First-principles data

As2TeSe2 in Pmn21; the RPA on formation and cohesion (on r2SCAN's orbitals); cohesive energy by the RPA 2.61 eV per atom
SrB2S4 in P21/c, monoclinic; r2SCAN; density 2.97 g/cm³; energy above competing phases -18 meV/atom; cohesive energy 4.81 eV/atom
ZrSnO3 (zirconium tin oxide) in R-3, rhombohedral; HSE06+D3; net magnetic moment 0.00 μB/atom
Mg4Mo2O9 in C2/c; r2SCAN+U; net magnetic moment 0.13 μB/atom